At the rSCAN level, NbO6Rb2Ta [#225] shows a ΔHf of -2.7 eV per atom.
According to PBEsol, a nanosheet of ordered CuSe0.5Te0.5 has a near-Fermi-level density of states (DOS, window half-width ≈ 0.2 eV) of 0.499 states/eV per atom.
At the GW (G0W0 from PBE) level, cubic GaP shows a calculated minimum direct band gap of 2.663 eV. When it is measured, the smallest direct gap is 2.78 eV (zincblende, 300 K).
At the PBEsol level, O6Sr2TiZr [#123] shows a ΔHf of -3.3 eV per atom.